binary-encounter-Bethe (BEB) theory on Hartree-Fock orbitals with an ωB97M-V threshold predicts that gaseous VEt4 (name: tetraethylvanadium) (remark: not checked against measurements) has a peak total electron-impact ionization cross section of 26.3 Å² and an electron energy at the peak of the ionization cross section of 75 eV. binary-encounter-Bethe (BEB) theory on G0W0 levels//ωB97X-D3(BJ) predicts that gaseous Ru(O2CH)3 (name: tris(formato)ruthenium) (remark: not checked against measurements) has a peak total electron-impact ionization cross section of 20.8 Å² and an electron energy at the peak of the ionization cross section of 92 eV. binary-encounter-Bethe (BEB) theory on G0W0 levels//ωB97X-D3(BJ) gives gaseous SiHClBr (name: bromochlorosilyl radical) (remark: this method missed its lab check) a peak total electron-impact ionization cross section of 11.3 Å². binary-encounter-Bethe (BEB) theory on G0W0 levels//ωB97X-D3(BJ) gives gaseous Pd(hfac) (name: (hexafluoroacetylacetonato)palladium) (remark: not checked against measurements) a peak total electron-impact ionization cross section of 24.6 Å² and an electron energy at the peak of the ionization cross section of 100 eV. binary-encounter-Bethe (BEB) theory on Hartree-Fock orbitals with an ωB97M-V threshold gives gaseous ScCp2(SiH3) (name: bis(cyclopentadienyl)(silyl)scandium) (remark: not checked against measurements) a peak total electron-impact ionization cross section of 29.3 Å² and an electron energy at the peak of the ionization cross section of 70 eV. binary-encounter-Bethe (BEB) theory on Hartree-Fock orbitals with an ωB97M-V threshold predicts that gaseous SeH(iPr) (name: hydrido(isopropyl)selenium) (remark: this method missed its lab check) has a peak total electron-impact ionization cross section of 12.6 Å². binary-encounter-Bethe (BEB) theory on Hartree-Fock orbitals with an ωB97M-V threshold predicts that gaseous SnHEt2 (name: diethylhydridotin) (remark: this method missed its lab check) has a peak total electron-impact ionization cross section of 15.9 Å².